rhombohedral AlF<sub>3</sub>, magnesium replacing aluminum
functional: r²SCAN
distance between Mg and its nearest neighbor F in the 0 charge state: 1.83 Å
displacement of Mg from the lattice site in charge state 0: 0.24 Å